When the reaction Mo((CH3)3CN)(NH3)* → Mo((CH3)3CNH)(NH2)* on Mo/N-terminated β-Mo2N(001) is calculated with rev-vdW-DF2, the r(N···H) of the scissile bond in the transition structure is 1.33 Å, the transition-state N–H distance for the bond being formed is 1.34 Å, the imaginary frequency of the transition state (magnitude, rigid slab) is 1556 cm^-1, the total net Bader charge of the adsorbed species in the TS geometry is -0.28 e and the ZPE difference between transition state and initial state is -0.15 eV.